Computed values

compound	functional	remark	log10 k_des(200 °C) in s⁻¹	log10 k_des(300 °C) in s⁻¹	log10 k_des(400 °C) in s⁻¹
I2 adsorbed on Al-terminated D023-ZrAl3(110)	detailed balance with unit sticking on optB88-vdW//rev-vdW-DF2	the same calculation in rev-vdW-DF2 missed its lab check on binding energies; some starts fell apart, so it may be short-lived	-0.9	1.9	3.8
AlH2Cl adspecies on the Al termination of NiAl(100)	detailed balance with unit sticking on RPBE//rev-vdW-DF2	the same calculation in rev-vdW-DF2 missed its lab check on binding energies	-5.9	-2.0	0.7